Simulation summary

(1 1 0)-oriented AlMoTi2 surface (P4/mmm, no. 123), 13.7 Å thick layer / rev-vdW-DF2 (remark: doubtful: it includes the strain energy of another functional's geometry) / E_surf: 2.33 J/m2
(1 0 0)-oriented Zn2MgS2Se surface (Imm2, no. 44), 7.8 Å thick layer / BEEF-vdW (remark: doubtful: it includes the strain energy of another functional's geometry) / E_surf: 0.45 J/m2
(1 1 0)-oriented Pd3Sc2Y surface (P4/mmm, no. 123), 9.4 Å thick layer / r2SCAN / E_surf: 1.16 J/m2
(0 1 0)-oriented Pt2CoFe surface (Cm, no. 8), 8.0 Å thick layer / SevenNet-l3i5 (machine-learned potential) / E_surf: 2.12 J/m2
Cs5F4Cl (C2/m), (110) surface, 8.1 Å film / r²SCAN+SOC (remark: doubtful: it includes the strain energy of another functional's geometry) / E_surf: 0.24 J/m2
HgSe (Pmn21), (100) surface, 3.9 Å film / PET-OMAD-S (machine-learned potential) / E_surf: 0.06 J/m2
(1 1 0)-oriented Ag2Au5 surface (C2/c, no. 15), 9.3 Å thick layer / BLYP (remark: doubtful: it includes the strain energy of another functional's geometry) / E_surf: 0.69 J/m2
(1 1 0)-oriented Au3RhHf2 surface (P4mm, no. 99), 4.9 Å thick layer / PBEsol / E_surf: 1.54 J/m2